Crystal; Space group; Theory; ΔE_f [eV per atom]
tetragonal ZrRhAg2; No. 139; DFT (r2SCAN); -0.36